DFT results

Task: estimate the DFT-r2SCAN result for a copper-for-nickel substitution in ScMnNi$_{4}$ (F-43m, No. 216) (1/16 substitution).
Answer: mean density of states in a window of roughly ±0.4 eV centred on E$_{F}$ 0.722 states/eV per atom, near-E$_{F}$ spin polarization -47.01 %, cell spin magnetic moment 21.49 Bohr magnetons and maximum atom-resolved spin moment 4.121 Bohr magnetons

Q: What does DFT-HSE06 give for a neutral Sn-on-Sr antisite in Sr3Ir4Sn4 (I-42m) (33-atom cell)?
A: The mean density of states in a window of roughly ±0.4 eV centred on E$_{F}$ is 0.394 states/eV per atom.

Q: What does DFT-HSE06 give for a gallium-for-silicon substitution (next to 6 Pd and 3 Zr) in ZrPdSi (P31m, No. 157) (1/9 substitution)?
A: The mean density of states in a window of roughly ±0.4 eV centred on E$_{F}$ is 0.364 states/eV per atom.

Q: What does r2SCAN+SOC give for Hf$_{9}$InGa$_{26}$ (I-4m2, No. 119)?
A: The mean density of states in a window of roughly ±0.4 eV centred on E$_{F}$ is 0.253 states/eV per atom.

Task: estimate the DFT-HSE06 result for a cobalt-for-rhodium substitution (next to 2 Rh and 6 Sn) in Rh$_{3}$Sn$_{4}$ (R-3m, No. 166) (1/12 substitution).
Answer: mean density of states in a window of roughly ±0.4 eV centred on E$_{F}$ 0.359 states/eV per atom

Task: estimate the DFT (LDA) result for a neutral missing tin atom (next to 1 Ge and 3 Sn) in Sn$_{5}$SiGe$_{6}$ (P1, No. 1) (24-atom supercell).
Answer: mean density of states in a window of roughly ±0.4 eV centred on E$_{F}$ 0.276 states/eV per atom

Task: estimate the DFT-r2SCAN result for PtNi$_{5}$Ga$_{2}$ (I4/mmm, No. 139).
Answer: mean density of states in a window of roughly ±0.4 eV centred on E$_{F}$ 0.626 states/eV per atom, near-E$_{F}$ spin polarization -52.63 % and maximum atom-resolved spin moment 0.472 Bohr magnetons

Task: estimate the DFT-HSE06 result for the neutral palladium self-interstitial in Ti$_{2}$PdN (P6$_{3}$/mmc, No. 194) (32-atom supercell).
Answer: mean density of states in a window of roughly ±0.4 eV centred on E$_{F}$ 0.523 states/eV per atom

Task: estimate the DFT-HSE06 result for MoCuAl$_{2}$ (P4/mmm, No. 123).
Answer: mean density of states in a window of roughly ±0.4 eV centred on E$_{F}$ 0.239 states/eV per atom, near-E$_{F}$ spin polarization 29.38 %, Hill shear modulus 98.51 GPa, Young's modulus (Voigt–Reuss–Hill average) 244.4 GPa, C11 270.5 GPa and C12 91.27 GPa

Q: What does DFT-PBEsol give for an indium-for-tin substitution in SnGeTe$_{3}$ (Ima2, No. 46) (1/6 substitution)?
A: The mean density of states in a window of roughly ±0.4 eV centred on E$_{F}$ is 0.364 states/eV per atom.

Task: estimate the r2SCAN+SOC result for Ba$_{2}$Sc$_{2}$Sb$_{2}$P (I4/mmm, No. 139).
Answer: mean density of states in a window of roughly ±0.4 eV centred on E$_{F}$ 0.811 states/eV per atom

Q: What does DFT-HSE06 give for cobalt on a lattice site in V (Im-3m, No. 229) (6.25% Co doping)?
A: The mean density of states in a window of roughly ±0.4 eV centred on E$_{F}$ is 1.065 states/eV per atom.

Q: What does HSE03 give for a carbon-for-nitrogen substitution (site 1 of 2) in Ga$_{5}$AlN$_{2}$As$_{4}$ (Cm, No. 8) (1/6 substitution)?
A: The mean density of states in a window of roughly ±0.4 eV centred on E$_{F}$ is 0.099 states/eV per atom.

Task: estimate the DFT-PBEsol result for a neutral missing barium atom in BaPdP (P-6m2, No. 187) (24-atom supercell) (remark: doubtful).
Answer: mean density of states in a window of roughly ±0.4 eV centred on E$_{F}$ 0.709 states/eV per atom

Task: estimate the DFT-PBEsol result for NiAl (P-3m1, No. 164) (remark: doubtful: a missing or small moment may come from starting with too little spin, or none).
Answer: mean density of states in a window of roughly ±0.4 eV centred on E$_{F}$ 1.133 states/eV per atom

Q: What does DFT-PBEsol give for a cobalt-for-gallium substitution in Mo$_{2}$GaC MAX phase (P6$_{3}$/mmc, No. 194) (1/8 substitution)?
A: The mean density of states in a window of roughly ±0.4 eV centred on E$_{F}$ is 0.638 states/eV per atom, the near-E$_{F}$ spin polarization is -10.61 %, the cell spin magnetic moment is 2.222 Bohr magnetons and the maximum atom-resolved spin moment is 1.580 Bohr magnetons.

Task: estimate the DFT-PBEsol result for MgPtPd$_{4}$ (Cmmm, No. 65).
Answer: mean density of states in a window of roughly ±0.4 eV centred on E$_{F}$ 0.907 states/eV per atom

Task: estimate the DFT-r2SCAN result for Ba$_{2}$Sr$_{8}$Mg (C2/m, No. 12).
Answer: mean density of states in a window of roughly ±0.4 eV centred on E$_{F}$ 1.359 states/eV per atom

Q: What does DFT-PBEsol give for a neutral iron antisite on the titanium site (site 3 of 3) in Ti$_{5}$FeN$_{6}$ (C2/m, No. 12) (36-atom supercell) (remark: not the ground state)?
A: The mean density of states in a window of roughly ±0.4 eV centred on E$_{F}$ is 0.479 states/eV per atom, the near-E$_{F}$ spin polarization is -4.83 %, the cell spin magnetic moment is 13.44 Bohr magnetons and the maximum atom-resolved spin moment is 3.039 Bohr magnetons.

Task: estimate the DFT-r2SCAN result for Zr substituting for Nb (8-fold site) in Nb4Mo3Cr (P4/mmm) (1 in 16).
Answer: mean density of states in a window of roughly ±0.4 eV centred on E$_{F}$ 0.836 states/eV per atom

Q: What does r2SCAN+rVV10 give for Zr$_{3}$Ti$_{5}$PN$_{7}$ (C222, No. 21) (dopant pair: middle)?
A: The mean density of states in a window of roughly ±0.4 eV centred on E$_{F}$ is 0.455 states/eV per atom.

Task: estimate the DFT-r2SCAN result for Ta2P (I4/mcm).
Answer: mean density of states in a window of roughly ±0.4 eV centred on E$_{F}$ 0.574 states/eV per atom

Task: estimate the DFT-PBEsol result for Au substituting for Cu in SrNiCuSi (P-6m2) (1 in 8).
Answer: mean density of states in a window of roughly ±0.4 eV centred on E$_{F}$ 0.492 states/eV per atom

Q: What does DFT (LDA) give for Zr$_{3}$AlN$_{2}$ (P6$_{3}$/mmc, No. 194)?
A: The mean density of states in a window of roughly ±0.4 eV centred on E$_{F}$ is 0.462 states/eV per atom.

Q: What does DFT-PBEsol give for a neutral rhodium antisite on the cobalt site in TiRhCoZn (F-43m, No. 216) (32-atom supercell)?
A: The mean density of states in a window of roughly ±0.4 eV centred on E$_{F}$ is 0.311 states/eV per atom.

Q: What does DFT-HSE06 give for a silver-for-indium substitution (site 2 of 3) in Pt$_{3}$In$_{2}$ (P6$_{3}$/mmc, No. 194) (1/16 substitution)?
A: The mean density of states in a window of roughly ±0.4 eV centred on E$_{F}$ is 0.249 states/eV per atom.

Task: estimate the DFT-r2SCAN result for TaV$_{5}$Ni$_{2}$ (P-4m2, No. 115).
Answer: mean density of states in a window of roughly ±0.4 eV centred on E$_{F}$ 1.254 states/eV per atom and ΔE$_{mix}$ vs. Pm-3n Ta$_{3}$Ni and Pm-3n V$_{3}$Ni 26.63 meV atom⁻¹

Q: What does r2SCAN+rVV10 give for vanadium on a lattice site in Cu (3.7% V doping)?
A: The mean density of states in a window of roughly ±0.4 eV centred on E$_{F}$ is 0.363 states/eV per atom, the near-E$_{F}$ spin polarization is 14.81 %, the cell spin magnetic moment is 2.794 Bohr magnetons and the maximum atom-resolved spin moment is 2.084 Bohr magnetons.

Q: What does DFT-r2SCAN give for Sr$_{4}$Pd$_{8}$BiSb$_{3}$ (Fmm2, No. 42)?
A: The mean density of states in a window of roughly ±0.4 eV centred on E$_{F}$ is 0.416 states/eV per atom and the ΔE$_{mix}$ vs. Pmmn SrPd$_{2}$Bi and Pmmn SrPd$_{2}$Sb is 0.347 meV atom⁻¹.

Task: estimate the DFT-PBEsol result for an aluminum-for-iron substitution (next to 8 Fe) in Fe$_{3}$Ge (Fm-3m, No. 225) (1/24 substitution).
Answer: mean density of states in a window of roughly ±0.4 eV centred on E$_{F}$ 0.942 states/eV per atom, near-E$_{F}$ spin polarization 5.33 %, cell spin magnetic moment 35.42 Bohr magnetons and maximum atom-resolved spin moment 2.568 Bohr magnetons

Task: estimate the DFT-HSE06 result for Cu$_{2}$PdSiTe$_{4}$ (I-42m, No. 121).
Answer: mean density of states in a window of roughly ±0.4 eV centred on E$_{F}$ 0.409 states/eV per atom

Task: estimate the DFT-PBEsol result for a neutral missing palladium atom (8-fold site) in Pd$_{2}$Te$_{3}$ (R-3, No. 148) (40-atom supercell).
Answer: mean density of states in a window of roughly ±0.4 eV centred on E$_{F}$ 0.500 states/eV per atom